MgMoFe₄ (F-43m) by DFT (r2SCAN) → Re(ε) at 633 nm 6.3, ε_2 at 633 nm 24
RbBa₂PuO₆ (P2₁/c) by r²SCAN+U → average volume per atom 18.5 Å3/atom
β-NbH by DFT (r2SCAN) → Re(ε) at 633 nm -0.44, ε_2 at 633 nm 22
C₁₂H₉O₃PSe (R3c) by r²SCAN+rVV10 → hole effective mass in the ab plane 26 m0, effective mass of holes in the c direction 2.5 m0
Na₂Sr₂USe₆ (C2/m) by r²SCAN+rVV10 shifted to the HSE06 gap → refractive index at 589 nm at 9° to the c axis 2.65, index of refraction at 589 nm approximately perpendicular to the bc-plane 2.72, n (E ∥ b, λ = 589 nm) 2.81
C₁₈H₁₂N₂O (Pc) by r²SCAN+rVV10 → ⟨V_Bader⟩(C) 10.3 Å3, ⟨V_Bader⟩(H) 6.3 Å3, ⟨V_Bader⟩(O) 17.3 Å3, ⟨V_Bader⟩(N) 13.6 Å3
KLi₆TaO₆ (R-3m) by DFT (r2SCAN) → modulus of rigidity 54.5 GPa, Young's modulus 139 GPa, Poisson's ratio (μ) 0.27, calculated density 4.27 g/cm3, bulk modulus (K) 103 GPa, universal elastic anisotropy (A_U) 1.3
VFeP (Pnma) by DFT (r2SCAN) → mean atoms-in-molecules (AIM) charge on V 1.19 e, mean atoms-in-molecules (AIM) charge on Fe -0.03 e, mean atoms-in-molecules (AIM) charge on P -1.16 e
Ba₂Pt₃SnO₁₂ (Cm) by DFT (r2SCAN) → calculated density 7.54 g/cm3
C₁₀H₁₇Cl₅ORuS₂ (P-1) by r²SCAN+rVV10 shifted to the HSE06 gap → photon energy at which the direct absorption coefficient reaches 1 μm⁻¹ 4.33 eV, calculated blueshift of the absorption onset from the bandgap 0.22 eV, photon energy at which the direct absorption coefficient reaches 10 μm⁻¹ 5.35 eV, direct optical absorption coefficient α at λ = 589 nm 0.00 per μm, η_max of an ideal 0.5 μm thick solar cell (direct transitions only) 0.0 %
CoMn2(PO4)3 (P-1) by r²SCAN+U → nearest-neighbour bond length d(P–O) 1.49 angstrom, nearest-neighbour bond length d(Mn–O) 1.84 angstrom, nearest-neighbour bond length d(Co–O) 2.05 angstrom
Pd5InAs (P4/mmm) by DFT (r2SCAN) → bare intraband plasma frequency ħω_p 3.29 eV, lowest of the three principal unscreened plasma energies 3.09 eV, plasmonic FOM (−Re ε/Im ε) at 633 nm 0.28, total solar absorptance of an opaque surface 36 %, T_vis of a 10 nm film 20 %, energy width ΔE of the hyperbolic window 0.00 eV
La2P4O13 (C2221) by DFT (r2SCAN) → nearest-neighbour bond length d(P–O) 1.49 angstrom, nearest-neighbour bond length d(La–O) 2.37 angstrom
La₄Ir₂I₃ (P-3m1) by r²SCAN+rVV10 → average volume per atom 33.1 Å3/atom
Mg₄Ag₃Al (P4/mmm) by DFT (r2SCAN) → V_zz at the Al nucleus -0.47 ×10²¹ V/m², asymmetry parameter of the electric field gradient at Al 0.00, Al NQCC (absolute value) 1.66 MHz, highest pure quadrupole resonance frequency of aluminum 0.498 MHz
C₈H₂₄N₄P₄ (I4₁/a) by hybrid DFT (HSE06) → calculated minimum direct band gap 5.50 eV, calculated fundamental gap including spin–orbit effects 5.50 eV